crystal  space group  case  functional  remark  result
Y6Ge2TeSe3  C2, monoclinic  -  r2SCAN  -  calculated bandgap energy 0.00 eV
K3Ta2SbO9  P-3m1  -  PBEsol  doubtful  directional harmonic mean hole mass ⟨1/mh*⟩⁻¹ 1.355 mₑ
Ga3AlPN3  Pm  -  HISS  -  V/N 12.8 Å³/atom
MgMnAu3Sn  R3m, rhombohedral  -  PBEsol  not the ground state  V/N 18.8 Å³/atom
Heusler FeCo2Ge  Fm-3m  -1.2% uniaxial strain along [110]  LDA  -  V/N 11.0 Å³/atom
TaNb2TiC4  P3m1  -  r2SCAN  -  V/N 12.7 Å³/atom
BaScCuTe3  Cmcm  -  PBEsol  -  GH 24.17 GPa; Young's modulus (Voigt–Reuss–Hill average) 61.26 GPa; isotropic Poisson ratio (VRH) 0.267; longitudinal sound speed in the polycrystalline material 3.502 km/s; polycrystalline shear wave velocity 1.973 km/s; Debye characteristic temperature from elastic data 215.1 K
VSn2S3Se3  R3, rhombohedral  (0001) biaxial strain, ε = -1.2%  r2SCAN+D3(BJ)-ATM+SOC  -  V/N 23.0 Å³/atom
Ge2Se3  R-3, rhombohedral  -  LDA  without LO-TO splitting  highest phonon wavenumber at q = 0 (without LO–TO splitting) 204 1/cm
BeZn4SSe4  R3m  on the lattice of BeCd4SSe4  HSE06  -  calculated bandgap energy 1.86 eV
MoTaSe4  P-6m2, hexagonal  -  BEEF-vdW  -  mean density of states in a window of roughly ±0.2 eV centred on EF 0.439 states/eV per atom; GH 17.68 GPa; Young's modulus (Voigt–Reuss–Hill average) 43.72 GPa; stiffness matrix element C11 143.1 GPa; stiffness matrix element C12 42.54 GPa; stiffness matrix element C13 1.18 GPa
Sr4TeSI2  P2/m  -  PBEsol  -  mean density of states in a window of roughly ±0.2 eV centred on EF 0.472 states/eV per atom; GH 18.24 GPa; Young's modulus (Voigt–Reuss–Hill average) 45.72 GPa; isotropic Poisson ratio (VRH) 0.253; longitudinal sound speed in the polycrystalline material 3.393 km/s; polycrystalline shear wave velocity 1.950 km/s
Zn2GeSiSb3As  P1  -  r2SCAN  -  V/N 26.4 Å³/atom
TiPdSi  P-62m, hexagonal  -  r2SCAN  -  mean density of states in a window of roughly ±0.2 eV centred on EF 0.515 states/eV per atom
Li2Al2SSe3  C2  -  rSCAN  -  V/N 22.3 Å³/atom
Hf2RhAu3  P4mm, tetragonal  +1% axial strain in the [110] direction  r2SCAN  -  V/N 17.9 Å³/atom